Computed values

monoclinic HfO2 [P21/c], F on O's site next to Ti on Hf's site, charge +1, on the O site with 3 Hf at 2.04 to 2.14 Å
functional: DFT (r2SCAN)
QTAIM charge of a single O atom 3.5 Å away from the defect centre: -1.35 e
QTAIM charge of a single Hf atom 4.3 Å away from the defect centre: 2.65 e
QTAIM charge of a single O atom 5.2 Å away from the defect centre: -1.34 e